Computed values

* amorphous indium zinc oxide with an atomic In:Zn ratio of 1:2, O atom (bonded to 2 In and 2 Zn; 3.04 Å from the defect) at interstitial H (charge +1; as a hydroxyl; nearest metals Zn at 2.4 Å, Zn at 2.5 Å, Zn at 2.6 Å, In at 2.7 Å and Zn at 3.0 Å): LAK on r²SCAN geometries (remark: such values missed their lab check; a learned potential made the glass) ¹⁷O QCC (C_Q) -3.08 MHz
* initially unpassivated ruthenium (10-10) surface with nitrogen adsorbed to an areal density of 1.1 atoms/nm², removal of one surface atom as Ru(g), 0.92 nm² supercell: rev-vdW-DF2//r²SCAN+rVV10 (remark: not checked against measurements; an upper bound; its electronic state is in doubt; r2SCAN+rVV10's magnetism here may be an artefact) energy required for removal at the least strongly held site found, any ligands being taken from the surface 8.52 eV
* Ge(111) surface with each topmost Ge atom bonded to one H atom, etch step (*Ge)GeF3 + HF(g) + HF(g) → *GeH + GeF4(g) + HF(g) (HF breaking the last Ge-Ge back bond, with a second HF as the proton's relay; once the site has reacted with 2 HF), cell area 1.25 nm²: r²SCAN+rVV10 (remark: may include the relief of strain in an etched pit; other bonds change too; the product probably lies well above its usual form) length of the newly formed Ge–H bond in the product 1.81 Å
* Al2O3 on 4H-SiC(0001), O atom (bonded to 3 Al at 1.79 to 1.96 Å; 4.8 Å from the defect's centre; 4.0 Å into the amorphous Al2O3 from the interface at the C face (000-1) of 4H-SiC) at an O vacancy (charge -2; 1.8 Å into the amorphous Al2O3 from the interface at the C face (000-1) of 4H-SiC) in a stack: PBEsol ΔSCF on HSE06 geometries (remark: atoms' shifts narrowly missed their lab check; one small model of the interface) O 1s XPS peak shift toward higher binding energy from the average position inside the amorphous Al2O3 before the defect is introduced -0.59 eV, O 1s binding energy shift due to initial-state effects, relative to the line averaged over the interior of the amorphous Al2O3 before the defect is introduced -0.28 eV, O 1s CLS, screening part (ref. mean line inside defect-free a-Al2O3) -0.31 eV
* Si(111), with one Cl on each top Si atom, one impact of a neutral 25 eV Ar atom, incident along the normal, on a line that passes 1.72 Å from Cl 2.1 Å above the top and 1.72 Å from Si at the top, slab at 0 K, depths below the host's highest atom, negative above it: r²SCAN molecular dynamics (remark: one trajectory, not a mean) nearest-neighbor distance dNN of the projectile at 40.6 fs 2.28 Å, nearest-neighbor distance dNN of the projectile at 49.3 fs 1.74 Å, nearest-neighbor distance dNN of the projectile at 53.8 fs 1.68 Å, nearest-neighbor distance dNN of the projectile at 77.1 fs 2.55 Å, nearest-neighbor distance dNN of the projectile at 120.6 fs 2.96 Å, nearest-neighbor distance dNN of the projectile at 174.6 fs 3.43 Å
* adsorbate-free Ta (110) facet, Cl atom (bonded to 3 Ta of the surface) of the adsorbed product of the step TaCl5 → TaCl4* + Cl*, coverage 0.81 × 10¹⁴ cm⁻²: r²SCAN ΔSCF on r²SCAN+rVV10 geometries (remark: its lab check passed, but had no case like this; the product may have lower forms) Cl 2p3/2 binding energy (referenced to the Fermi level, calibrated to one measured line) 199.83 eV
* Zn2SnO4 (P4122) doped with 3.1×10^21 cm^-3 W on Zn sites (12.5% substitution), uncharged dopants in a regular array, each next to 6 oxygen atoms, r2SCAN lattice as before doping, point symmetry 2 at the dopant, SOC ignored: DFT (r2SCAN) (remark: the same calculation in HSE06 missed its lab check) computed host band gap change from the same number of free electrons alone (jellium countercharge, no dopant atoms) -0.042 eV, optical bandgap increase of the undoped host with as many excess electrons in a homogeneous neutralizing background 1.892 eV, electron effective mass from the plasma frequency (undoped host in jellium, same n) 0.585 m0, unscreened plasma frequency of the undoped host with the same number of electrons in a jellium background 2.70 eV
* MoS2 (4 ML, layer sequence AbA BcB AbA BcB), bottom-up stacking notation, uppercase anions: rev-vdW-DF2 (remark: not checked against measurements; this method probably binds layers somewhat too strongly) layer-layer binding energy per vdW interface 22.65 meV/Å²
* fluorinated wurtzite ZnO(10-10), with 11.9 F per nm², ligand transfer F* + CH3OH → OCH3* + HF, which hands OCH3 to a top Zn atom (originally bonded to 4 F and 1 O), 1.34 nm² cell: ωB97M-V//r²SCAN+rVV10 (remark: r2SCAN+rVV10 missed its lab check on barriers; a higher saddle may lie on the way; the surface is metastable, as it has a lower form) ΔE‡ relative to the adsorbed state 0.63 eV, saddle-point energy relative to the separated reactants -0.33 eV, reverse barrier height referenced to the adsorbed products 0.07 eV, largest cumulative energy rise from any state to a later one on the reaction and desorption pathway 0.88 eV
* InSb (F-43m) with S replacing 1.56% of the Sb atoms (2.3×10²⁰ cm⁻³), periodically arranged neutral impurities, cell dimensions from r2SCAN+rVV10 for the undoped crystal, no spin-orbit interaction: DFT (r2SCAN) (remark: not checked against measurements; the sampled k-points may miss some valleys) Fermi level position above the CBM (pristine host, same electron density, compensating jellium) 0.841 eV
* ferroelectric LiNbO3 in R3c, Ag on Li's site: DD-RSH-CAM (remark: a less sure level; a charge may not be stable) emission linewidth at room temperature for electron capture by the +1 charge state 0.76 eV
* bare GaN(10-10), C atom (in C4H13N2Si; bonded to 3 H and N; C-N 1.49 Å; one of 2 alike) of reacted SiH(NMe2)3 (split into C4H13N2Si (on Ga and N) and C2H6N (on Ga)), coverage 1.01 per nm²: PBEsol ΔSCF on r²SCAN+rVV10 geometries (remark: not checked against measurements; other products may be lower) ΔEB(C 1s) relative to gas-phase 3DMAS (C bound to 3 H and N) -0.13 eV
* oxygen incorporated interstitially at the asymmetric Σ75 (3 -4 0)/(2 -11 10) interface between CsCl-type NiAl grains misoriented by 52.2°, site at rank 3 of 141 in descending stability according to a machine-learned interatomic potential, solute atoms per area 0.81 nm⁻²: RPBE (remark: not checked against measurements; counted from an added atom in the bulk, though it's lower there on a host's site; may depend on the cell's size) segregation energy from an interstitial site in bulk NiAl (negative if bound) -1.71 eV
* single Mo adatom at a type-A step edge (square microfacet) of Os(0001): r²SCAN+rVV10 adatom energy at the step bottom relative to the terrace -1.517 eV
* InGaZnO4 in P2/m, Tc on Ga's site, Ga and Zn ordered in rows, charge 0, spin 2, about Cs symmetry, nucleus: In with 6 O at 2.15 to 2.29 Å, 3.77 Å from the atom with the most spin: r²SCAN on HSE06 geometries CQ(¹¹⁵In) 214 MHz, Voronoi atomic spin population ρ 0.003 electrons
* transition state of the gas-phase reaction Hf(MeCp)2(CH3)2 + cyclo[NHSiH2NHSiH2] → Hf(NHSiH2NHSiH2CH3)(MeCp)2(CH3), singlet path; second reactant: a molecular model of a silazane ring of two Si; surface modeled: silicon nitride: ωB97X-D3(BJ) imaginary-mode wavenumber (magnitude) 146 1/cm, length of the extra hafnium-silicon bond connecting the two reaction partners 3.23 Å, Hf-Si MBO (additional reactant–reactant bond) 0.17, total Hirshfeld charge of the reactant 1 fragment 0.05 e
* wurtzite GaN with 4.17% Cr on the cation sublattice, fully relaxed, single Ga46Cr2N48 SQS, single domain: DFT (r2SCAN) (remark: not checked against measurements; the gap is narrow, which makes responses unsure) e33 0.80 C/m2, e31 -0.40 C/m2, e15 -0.21 C/m2, clamped-film piezoelectric coefficient e31,f -0.61 C/m2
* amorphous indium zinc oxide with an atomic In:Zn ratio of 5:1, O atom (of a hydroxyl; neighbours In at 2.20 Å (which has 6 O), In at 2.23 Å (6 O), In at 2.29 Å (6 O); H at 0.995 Å; 1.0 Å from the defect) at interstitial H (charge +1; as a hydroxyl; nearest metals In at 2.6 Å, In at 2.7 Å, In at 2.7 Å, In at 2.8 Å and In at 3.0 Å), 1 eV line broadening, absolute energy scale set by the measured peak of ZnO: LAK with a full core hole on r²SCAN geometries (remark: not checked against measurements; a learned potential made the glass) σ_peak (O K-edge absorption, 1st of 2 peaks) 0.86 Mb, O K-edge absorption cross section at the 2nd of 2 peaks 1.35 Mb
* baddeleyite-type HfO2, H–Ta defect pair (H(i)–Ta(Hf)), N↑ − N↓ equivalent to 1 μB at q = -1 and 2 μB at q = -2, higher-lying local minimum at q = -1: DD-r²SCAN (remark: the pair isn't bound at some charges) transition level ε(−1/−2) measured from the VBM 5.72 eV, transition level ε(−1/−2) measured down from the CBM 0.86 eV
* MgO in Fm-3m, Ga on Mg's site next to N on O's site, charge -1, spin 1/2, about C4v symmetry, nucleus: O with 5 Mg at 2.02 to 2.11 Å and 1 Ga at 2.22 Å, 2.22 Å from the atom with the most spin, mean of 4 alike: hybrid DFT (HSE06) (remark: this charge is never the stable one) local p-channel spin population (PAW-sphere projection) 0.040 electrons
* rock salt Al0.67Sc0.33N with Zn on 8.33% of the cation sites and Si on 8.33% of the cation sites, stress-free, one quasi-random Al24Sc16Si4Zn4N48 cell: r²SCAN+rVV10 (remark: not checked against measurements) lattice constant a 4.224 Å
* amorphous Ga-Zn oxide (Ga:Zn = 1:1), O atom (bonded to 4 Zn at 1.95 to 2.04 Å), defect-free, quenched sample 7: r²SCAN with semicore states (remark: such values missed their lab check; a learned potential made the glass) ¹⁷O QCC (C_Q) -2.90 MHz
* zinc-blende GaAs in F-43m, interstitial Au, charge +1: hybrid DFT (HSE06) Au–As interatomic distance (3 closest As neighbours) 2.54 Å, Au–Ga interatomic distance (3 closest Ga neighbours) 2.54 Å
* gaseous (CH2SiH2)2, name: 1,3-disilacyclobutane: G0W0@ωB97X-D3(BJ)//ωB97X-D3(BJ) (remark: not checked against measurements) binding energy of occupied level 11 counted down from the HOMO, degenerate levels counted once 21.3 eV, binding energy of occupied level 12 counted down from the HOMO, degenerate levels counted once 23.0 eV